First-principles data

FeCoPt2 in I4/mmm was studied in r2SCAN with spin-orbit coupling, self-consistent, where its K (self-consistent r2SCAN+SOC) equals 10.23 MJ/m³ and its MAE per magnetic atom (r2SCAN, self-consistent) equals 1.744 meV.

TaMnAl in Imma was studied in r2SCAN with spin-orbit coupling, self-consistent, where its K (self-consistent r2SCAN+SOC) equals 5.33 MJ/m³ and its MAE per magnetic atom (r2SCAN, self-consistent) equals 1.490 meV.

Within r2SCAN with spin-orbit coupling, self-consistent, FeCo₄ in I4/m is found to have a K (self-consistent r2SCAN+SOC) of 0.30 MJ/m³ and a MAE per magnetic atom (r2SCAN, self-consistent) of 0.021 meV.

Within r2SCAN with spin-orbit coupling, self-consistent, Fe₁₄CoGaGe₄ in I4̄ is found to have a K (self-consistent r2SCAN+SOC) of 0.33 MJ/m³ and a MAE per magnetic atom (r2SCAN, self-consistent) of 0.033 meV.

Within r2SCAN with spin-orbit coupling, self-consistent, Mn₃CuPo₄ in P4̄2m is found to have a K (self-consistent r2SCAN+SOC) of 5.73 MJ/m³ and a MAE per magnetic atom (r2SCAN, self-consistent) of 2.908 meV.

Mn2SnSb in Pnma was studied in r2SCAN with spin-orbit coupling, self-consistent, where its K (self-consistent r2SCAN+SOC) equals 0.49 MJ/m³ and its MAE per magnetic atom (r2SCAN, self-consistent) equals 0.128 meV.

Mn₄Tl₃As₄ in I4/mmm was studied in r2SCAN with spin-orbit coupling, self-consistent, where its K (self-consistent r2SCAN+SOC) equals 0.58 MJ/m³ and its MAE per magnetic atom (r2SCAN, self-consistent) equals 0.233 meV.

ThHf₂Fe₉ in P6₃/mmc was studied in r2SCAN with spin-orbit coupling, self-consistent, where its K (self-consistent r2SCAN+SOC) equals 3.39 MJ/m³ and its MAE per magnetic atom (r2SCAN, self-consistent) equals 0.417 meV.